(100) AgAl3 surface (space group C2/m), slab thickness = 14.3 Å by DFT (PBEsol) (remark: doubtful: the k-mesh, or the interpolation on it, may be too coarse) → electronic DOS in a window of about ±0.2 eV centered on the Fermi energy 0.405 states/eV per atom
MnFe3F8 (space group Cmmm), neutral vacant F site (site 1 of 3), supercell of 24 atoms by DFT (PBEsol) (remark: not the ground state) → maximum local spin moment 4.447 Bohr magnetons
CdHg5Te6 (space group P1), neutral vacant Hg site (site 1 of 3), supercell of 24 atoms by DFT (PBEsol) → mean radial displacement of the defect's first coordination shell (positive outward) -0.224 Å, maximum atomic displacement in the host lattice 0.855 Å
GeO2 (space group P43212), (001) surface, 7.3 Å film by DFT (PBE) → surface formation energy 1.41 J/m2
FeNbO4 (space group Cmmm), F on the O site (next to 1 Fe and 2 Nb), 1/24 substitution by PBEsol+U → total spin moment per cell 0.916 Bohr magnetons, maximum local spin moment 4.290 Bohr magnetons
Sb2SSeTe (space group R3m), two-dimensional crystal, N = 3 layers by HSE06@PBE (remark: doubtful) → electron affinity χ 4.29 eV
NbWGe2Si2, (100) film, about 12 Å thick (on the ordered crystal's own axes) by DFT (PBEsol) → computed bandgap 0.00 eV
Mn2Fe2Co (space group C2/m) by MEAM (force field) → frequency of the lowest Γ-point optical mode (negative values denote imaginary frequencies) 82.29 cm⁻¹
(10-10) hcp Pd surface (space group P63/mmc), slab thickness = 14.1 Å by DFT (PBE) → electronic DOS in a window of about ±0.2 eV centered on the Fermi energy 2.216 states/eV per atom
In3Ga2 (space group I4/mmm) by DFT (PBE) → cell length a 3.310 Å, c 21.74 Å
NbW2 (space group I4/mmm) by DFT (PBE) → mean atomic volume 16.7 A^3/atom
Sn3S2Se (space group Fmmm) by DFT (PBEsol) → computed bandgap 0.00 eV
Sn3SbAs2 (space group Immm) by DFT (PBE) (remark: doubtful: the cell and its end members may not have kept one structure) → mixing enthalpy with respect to Fm-3m SnAs and Fm-3m SnSb 17.02 meV atom⁻¹
ordered SnS1.25Se0.75 (space group Pm), Nb on the Sn site (site 1 of 4), 12.5% Nb-doped by DFT-LDA (remark: doubtful) → total spin moment per cell 0.001 Bohr magnetons, maximum local spin moment 0.000 Bohr magnetons
Ta2O5 (space group Cmmm), (010) surface, 6.5 Å film by PBE0@PBE → valence band maximum below the vacuum level 7.21 eV
Mn2FeSn (space group Ama2), (100) surface, 4.2 Å film by DFT (PBEsol) → net magnetization 2.27 μ_B/atom